DFT results

TiSn2SSe5 (space group Cm); PBE+D3(BJ); formation energy: -0.6 eV/atom
Bi2Sb4Se2Te7 (space group C2/m); PBE+D3(BJ); formation energy: -0.2 eV/atom